Ag1 Li1 O4 S1 in I$\bar{4}$, manganese substituting for silver (Mn$_{Ag}$), 1 in 5; r2SCAN meta-GGA (remark: doubtful: the moment doesn't fit the electron count, so bands are partly filled on this k-mesh); calculated widest band gap in the vicinity of the Fermi level: 3.102 eV; calculated energy gap between occupied and unoccupied states: 0.000 eV